First-principles data

isolated neutral Ga–Y atom pair, lowest of the calculated electronic states by scalar-relativistic r2SCAN => highest occupied orbital energy (2.2 Å apart) -3.40 eV, highest occupied orbital energy (2.4 Å apart) -3.91 eV
an isolated pair of neutral Mg and Ag atoms, lowest electronic state found by scalar-relativistic r2SCAN => highest occupied orbital energy (1.1 Å apart) -3.55 eV, highest occupied orbital energy (1.2 Å apart) -3.55 eV, highest occupied orbital energy (1.3 Å apart) -3.56 eV, highest occupied orbital energy (1.4 Å apart) -3.59 eV, highest occupied orbital energy (1.5 Å apart) -3.63 eV, highest occupied orbital energy (1.6 Å apart) -3.67 eV
isolated neutral Pb–Bi atom pair, lowest of the calculated electronic states by scalar-relativistic r2SCAN => highest occupied orbital energy (1 Å apart) -2.41 eV, highest occupied orbital energy (1.1 Å apart) -2.40 eV, highest occupied orbital energy (1.2 Å apart) -2.76 eV, highest occupied orbital energy (1.3 Å apart) -3.22 eV, highest occupied orbital energy (1.4 Å apart) -3.66 eV, highest occupied orbital energy (1.5 Å apart) -4.05 eV
isolated neutral Zr–Rh atom pair, lowest of the calculated electronic states by scalar-relativistic r2SCAN => highest occupied orbital energy (0.7 Å apart) -3.34 eV, highest occupied orbital energy (0.8 Å apart) -3.23 eV, highest occupied orbital energy (0.9 Å apart) -3.04 eV, highest occupied orbital energy (1 Å apart) -3.05 eV, highest occupied orbital energy (1.1 Å apart) -3.08 eV, highest occupied orbital energy (1.2 Å apart) -3.09 eV
isolated neutral Ti–Tc atom pair, lowest of the calculated electronic states by scalar-relativistic r2SCAN => highest occupied orbital energy (0.6 Å apart) -2.29 eV, highest occupied orbital energy (0.7 Å apart) -2.97 eV, highest occupied orbital energy (0.8 Å apart) -3.22 eV, highest occupied orbital energy (0.9 Å apart) -3.14 eV, highest occupied orbital energy (1 Å apart) -3.05 eV, highest occupied orbital energy (1.1 Å apart) -2.98 eV
isolated neutral P–Mn atom pair, lowest of the calculated electronic states by scalar-relativistic r2SCAN => highest occupied orbital energy (1.8 Å apart) -4.39 eV, highest occupied orbital energy (2 Å apart) -4.43 eV
isolated neutral P–Ar atom pair, lowest of the calculated electronic states by scalar-relativistic r2SCAN => highest occupied orbital energy (0.15 Å apart) -3.55 eV, highest occupied orbital energy (0.2 Å apart) -2.53 eV, highest occupied orbital energy (0.25 Å apart) -2.34 eV, highest occupied orbital energy (0.3 Å apart) -2.26 eV, highest occupied orbital energy (0.35 Å apart) -4.50 eV, highest occupied orbital energy (0.4 Å apart) -7.40 eV
isolated neutral Ru–Lu atom pair, lowest of the calculated electronic states by scalar-relativistic r2SCAN => highest occupied orbital energy (0.35 Å apart) -5.50 eV, highest occupied orbital energy (0.4 Å apart) -2.72 eV, highest occupied orbital energy (0.45 Å apart) -3.05 eV, highest occupied orbital energy (0.5 Å apart) -2.13 eV, highest occupied orbital energy (0.6 Å apart) -1.87 eV, highest occupied orbital energy (0.7 Å apart) -2.09 eV
isolated neutral B–Ga atom pair, lowest of the calculated electronic states by scalar-relativistic r2SCAN => highest occupied orbital energy (0.1 Å apart) -8.74 eV, highest occupied orbital energy (0.125 Å apart) -8.52 eV, highest occupied orbital energy (0.15 Å apart) -8.22 eV, highest occupied orbital energy (0.2 Å apart) -7.86 eV, highest occupied orbital energy (0.25 Å apart) -7.81 eV, highest occupied orbital energy (0.3 Å apart) -7.83 eV
isolated neutral Tc–Ba atom pair, lowest of the calculated electronic states by scalar-relativistic r2SCAN => highest occupied orbital energy (1.4 Å apart) -4.74 eV, highest occupied orbital energy (1.5 Å apart) -4.23 eV, highest occupied orbital energy (1.6 Å apart) -3.63 eV, highest occupied orbital energy (1.8 Å apart) -2.84 eV, highest occupied orbital energy (2 Å apart) -2.40 eV, highest occupied orbital energy (2.2 Å apart) -3.27 eV
isolated neutral Tc–In atom pair, lowest of the calculated electronic states by scalar-relativistic r2SCAN => highest occupied orbital energy (1.4 Å apart) -4.02 eV, highest occupied orbital energy (1.5 Å apart) -4.20 eV, highest occupied orbital energy (1.6 Å apart) -3.49 eV, highest occupied orbital energy (1.8 Å apart) -4.12 eV, highest occupied orbital energy (2 Å apart) -4.35 eV, highest occupied orbital energy (2.2 Å apart) -4.35 eV
an isolated pair of neutral Mn and Xe atoms, lowest electronic state found by scalar-relativistic r2SCAN => highest occupied orbital energy (1.3 Å apart) -4.34 eV, highest occupied orbital energy (1.4 Å apart) -3.54 eV, highest occupied orbital energy (1.5 Å apart) -3.03 eV, highest occupied orbital energy (1.6 Å apart) -2.69 eV, highest occupied orbital energy (1.8 Å apart) -3.24 eV, highest occupied orbital energy (2 Å apart) -3.54 eV
isolated neutral B–Rb atom pair, lowest of the calculated electronic states by scalar-relativistic r2SCAN => highest occupied orbital energy (0.9 Å apart) -4.43 eV, highest occupied orbital energy (1 Å apart) -4.32 eV, highest occupied orbital energy (1.1 Å apart) -4.14 eV, highest occupied orbital energy (1.2 Å apart) -3.98 eV, highest occupied orbital energy (1.3 Å apart) -3.87 eV, highest occupied orbital energy (1.4 Å apart) -3.86 eV
an isolated pair of neutral H and Ba atoms, lowest electronic state found by scalar-relativistic r2SCAN => highest occupied orbital energy (0.05 Å apart) -2.80 eV, highest occupied orbital energy (0.07 Å apart) -2.68 eV, highest occupied orbital energy (0.1 Å apart) -2.97 eV, highest occupied orbital energy (0.125 Å apart) -3.24 eV, highest occupied orbital energy (0.15 Å apart) -3.27 eV, highest occupied orbital energy (0.2 Å apart) -3.01 eV
isolated neutral Al–Ba atom pair, lowest of the calculated electronic states by scalar-relativistic r2SCAN => highest occupied orbital energy (1.2 Å apart) -3.22 eV, highest occupied orbital energy (1.3 Å apart) -3.06 eV, highest occupied orbital energy (1.4 Å apart) -3.06 eV, highest occupied orbital energy (1.5 Å apart) -3.04 eV, highest occupied orbital energy (1.6 Å apart) -3.01 eV, highest occupied orbital energy (1.8 Å apart) -2.86 eV
an isolated pair of neutral Sc and Cr atoms, lowest electronic state found by scalar-relativistic r2SCAN => highest occupied orbital energy (0.2 Å apart) -4.23 eV, highest occupied orbital energy (0.25 Å apart) -4.04 eV, highest occupied orbital energy (0.3 Å apart) -2.94 eV, highest occupied orbital energy (0.35 Å apart) -2.97 eV, highest occupied orbital energy (0.4 Å apart) -2.77 eV, highest occupied orbital energy (0.45 Å apart) -2.58 eV
isolated neutral Al–Pb atom pair, lowest of the calculated electronic states by scalar-relativistic r2SCAN => highest occupied orbital energy (2 Å apart) -4.49 eV, highest occupied orbital energy (2.2 Å apart) -4.47 eV, highest occupied orbital energy (2.4 Å apart) -4.63 eV
an isolated pair of neutral Zn and Br atoms, lowest electronic state found by scalar-relativistic r2SCAN => highest occupied orbital energy (0.25 Å apart) -1.72 eV, highest occupied orbital energy (0.3 Å apart) -2.32 eV, highest occupied orbital energy (0.35 Å apart) -3.09 eV, highest occupied orbital energy (0.4 Å apart) -4.35 eV, highest occupied orbital energy (0.45 Å apart) -4.65 eV, highest occupied orbital energy (0.5 Å apart) -3.25 eV
an isolated pair of neutral V and Cs atoms, lowest electronic state found by scalar-relativistic r2SCAN => highest occupied orbital energy (0.3 Å apart) -6.06 eV, highest occupied orbital energy (0.35 Å apart) -5.41 eV, highest occupied orbital energy (0.4 Å apart) -4.15 eV, highest occupied orbital energy (0.45 Å apart) -3.91 eV, highest occupied orbital energy (0.5 Å apart) -3.57 eV, highest occupied orbital energy (0.6 Å apart) -4.29 eV
isolated neutral Sc–Cu atom pair, lowest of the calculated electronic states by scalar-relativistic r2SCAN => highest occupied orbital energy (0.5 Å apart) -4.72 eV, highest occupied orbital energy (0.6 Å apart) -3.78 eV, highest occupied orbital energy (0.7 Å apart) -3.69 eV, highest occupied orbital energy (0.8 Å apart) -3.74 eV, highest occupied orbital energy (0.9 Å apart) -3.78 eV, highest occupied orbital energy (1 Å apart) -3.78 eV
isolated neutral W–Ir atom pair, lowest of the calculated electronic states by scalar-relativistic r2SCAN => highest occupied orbital energy (0.45 Å apart) -3.62 eV, highest occupied orbital energy (0.5 Å apart) -2.98 eV, highest occupied orbital energy (0.6 Å apart) -4.07 eV, highest occupied orbital energy (0.7 Å apart) -4.49 eV, highest occupied orbital energy (0.8 Å apart) -4.67 eV, highest occupied orbital energy (0.9 Å apart) -4.74 eV
isolated neutral Si–Y atom pair, lowest of the calculated electronic states by scalar-relativistic r2SCAN => highest occupied orbital energy (1.1 Å apart) -2.93 eV, highest occupied orbital energy (1.2 Å apart) -2.44 eV, highest occupied orbital energy (1.3 Å apart) -3.23 eV, highest occupied orbital energy (1.4 Å apart) -3.31 eV, highest occupied orbital energy (1.5 Å apart) -3.39 eV, highest occupied orbital energy (1.6 Å apart) -3.48 eV
isolated neutral O–As atom pair, lowest of the calculated electronic states by scalar-relativistic r2SCAN => highest occupied orbital energy (0.45 Å apart) -3.57 eV, highest occupied orbital energy (0.5 Å apart) -3.58 eV, highest occupied orbital energy (0.6 Å apart) -2.61 eV, highest occupied orbital energy (0.7 Å apart) -3.67 eV, highest occupied orbital energy (0.8 Å apart) -3.25 eV, highest occupied orbital energy (0.9 Å apart) -3.02 eV
isolated neutral Ru–Pb atom pair, lowest of the calculated electronic states by scalar-relativistic r2SCAN => highest occupied orbital energy (0.4 Å apart) -4.08 eV, highest occupied orbital energy (0.45 Å apart) -4.07 eV, highest occupied orbital energy (0.5 Å apart) -5.31 eV, highest occupied orbital energy (0.6 Å apart) -4.57 eV, highest occupied orbital energy (0.7 Å apart) -4.80 eV, highest occupied orbital energy (0.8 Å apart) -4.91 eV
isolated neutral Ar–Lu atom pair, lowest of the calculated electronic states by scalar-relativistic r2SCAN => highest occupied orbital energy (1.3 Å apart) -2.91 eV, highest occupied orbital energy (1.4 Å apart) -2.56 eV, highest occupied orbital energy (1.5 Å apart) -2.38 eV, highest occupied orbital energy (1.6 Å apart) -2.30 eV, highest occupied orbital energy (1.8 Å apart) -2.27 eV, highest occupied orbital energy (2 Å apart) -2.30 eV
an isolated pair of neutral Na and Te atoms, lowest electronic state found by scalar-relativistic r2SCAN => highest occupied orbital energy (1.3 Å apart) -4.91 eV, highest occupied orbital energy (1.4 Å apart) -4.91 eV, highest occupied orbital energy (1.5 Å apart) -4.95 eV, highest occupied orbital energy (1.6 Å apart) -5.06 eV, highest occupied orbital energy (1.8 Å apart) -4.98 eV, highest occupied orbital energy (2 Å apart) -4.72 eV
isolated neutral Be–Sn atom pair, lowest of the calculated electronic states by scalar-relativistic r2SCAN => highest occupied orbital energy (0.125 Å apart) -7.88 eV, highest occupied orbital energy (0.15 Å apart) -7.84 eV, highest occupied orbital energy (0.2 Å apart) -6.66 eV, highest occupied orbital energy (0.25 Å apart) -6.18 eV, highest occupied orbital energy (0.3 Å apart) -6.26 eV, highest occupied orbital energy (0.35 Å apart) -6.40 eV
isolated neutral Rb–Nb atom pair, lowest of the calculated electronic states by scalar-relativistic r2SCAN => highest occupied orbital energy (0.7 Å apart) -4.52 eV, highest occupied orbital energy (0.8 Å apart) -4.25 eV, highest occupied orbital energy (0.9 Å apart) -4.26 eV, highest occupied orbital energy (1 Å apart) -4.61 eV, highest occupied orbital energy (1.1 Å apart) -4.10 eV, highest occupied orbital energy (1.2 Å apart) -3.81 eV
isolated neutral Co–Hg atom pair, lowest of the calculated electronic states by scalar-relativistic r2SCAN => highest occupied orbital energy (1.4 Å apart) -3.83 eV, highest occupied orbital energy (1.5 Å apart) -3.69 eV, highest occupied orbital energy (1.6 Å apart) -4.01 eV, highest occupied orbital energy (1.8 Å apart) -4.13 eV, highest occupied orbital energy (2 Å apart) -4.30 eV, highest occupied orbital energy (2.2 Å apart) -4.15 eV
isolated neutral Al–K atom pair, lowest of the calculated electronic states by scalar-relativistic r2SCAN => highest occupied orbital energy (0.9 Å apart) -2.94 eV, highest occupied orbital energy (1 Å apart) -3.00 eV, highest occupied orbital energy (1.1 Å apart) -2.97 eV, highest occupied orbital energy (1.2 Å apart) -3.02 eV, highest occupied orbital energy (1.3 Å apart) -3.10 eV, highest occupied orbital energy (1.4 Å apart) -3.17 eV
an isolated pair of neutral N and Ag atoms, lowest electronic state found by scalar-relativistic r2SCAN => highest occupied orbital energy (1 Å apart) -5.37 eV, highest occupied orbital energy (1.1 Å apart) -5.41 eV, highest occupied orbital energy (1.2 Å apart) -5.50 eV, highest occupied orbital energy (1.3 Å apart) -5.59 eV, highest occupied orbital energy (1.4 Å apart) -5.64 eV, highest occupied orbital energy (1.5 Å apart) -5.64 eV
an isolated pair of neutral Li and Cr atoms, lowest electronic state found by scalar-relativistic r2SCAN => highest occupied orbital energy (0.7 Å apart) -4.60 eV, highest occupied orbital energy (0.8 Å apart) -4.80 eV, highest occupied orbital energy (0.9 Å apart) -4.67 eV, highest occupied orbital energy (1 Å apart) -4.50 eV, highest occupied orbital energy (1.1 Å apart) -4.36 eV, highest occupied orbital energy (1.2 Å apart) -4.30 eV